ordered In0.5Al0.5As0.75Sb0.25 [P3m1], substitutional germanium impurity at the antimony site, substituted fraction x = 1/4 by HSE06 hybrid DFT => substitution energy 1.2 eV
V2AgO6 [P-1], (100) surface, 10.4 Å film by HISS (remark: doubtful) => magnetic moment 0.1 μB per atom